DFT results

Mg2PI (R-3m)
functional: PBEsol
lowest optical-branch frequency at the BZ center (negative for an imaginary mode): 23.57 cm^-1
average high-frequency dielectric constant: 7.561
direction-averaged lattice contribution to the thermal conductivity at 300 K: 1.688 W/mK
lattice thermal conductivity κ_⊥ (normal to c) at 300 K: 2.022 W/mK
lattice thermal conductivity κ_L along c at 300 K: 1.018 W/mK
average κ_L at 300 K (isotopically pure): 1.708 W/mK